DFT results

TlNpO4 (space group P21/c, #14); HSE06; calculated band gap: 2.9 eV
TmGaSi (space group P-6m2, #187); r²SCAN; E_form: -0.6 eV/atom